DFT results

W2MoSi5Ge [P1] by PBE → enthalpy of mixing ΔH_mix from the C222 end members W2MoSi6 and W2MoGe6 18.40 meV per atom
W2MoSiGe5 [C2] by PBE → enthalpy of mixing ΔH_mix from the C222 end members W2MoSi6 and W2MoGe6 21.34 meV per atom